PBE gives Na4TlSe [Cmcm, no. 63] a cell volume per atom of 28.2 Å³/atom.
r2SCAN+U predicts that Na2ZnBeF6 [Fm-3m, no. 225] has a calculated bandgap energy of 6.15 eV.
r²SCAN gives Sc2B3H [R-3m, no. 166] a lowest principal value of ρ_e-ph at room temperature from the r2SCAN functional of 12.76 μΩ-cm, a resistivity anisotropy ρ_max/ρ_min (r2SCAN) of 1.54, a phonon-limited resistivity at 77 K from the Ziman formula (r2SCAN) of 0.57 μΩ-cm, a phonon-limited TCR at room temperature of 0.52 % per K, a Drude relaxation time at room temperature (r2SCAN) of 17.1 fs and an intraband plasma energy at the r2SCAN level of 4.45 eV.
r²SCAN predicts that Li2PtP [R-3m] has a cell volume per atom of 14.6 Å³/atom.
r2SCAN+D4 predicts that Cu4SI2 [C2, no. 5] has a mass per unit volume of 5.86 g/cm3.
isotropic Eliashberg theory in PBEsol gives LuAgBi2 [P4/nmm, no. 129] a superconducting transition temperature from isotropic Eliashberg theory of 0.0 K.
r²SCAN gives Lu3InO6 [R-3, no. 148] a maximum eigenvalue of the hole effective-mass tensor of 6.27 m0, an energy separation to the next band at the valence band maximum of 0.22 eV, a minimum interband spacing to the next-higher band over near-edge electron states of 1.76 eV, a closest approach in energy of the top valence band to the next lower band around the VBM of 0.00 eV, a magnitude of the exchange splitting of the conduction band edge of 0.00 eV and a depth of the highest opposite-spin valence state below the valence band maximum of 0.00 eV.
PBEsol with the coupling to phonons gives ZrAu2Cd [Fm-3m, no. 225] a Sommerfeld coefficient of 5.68 mJ/(mol K²).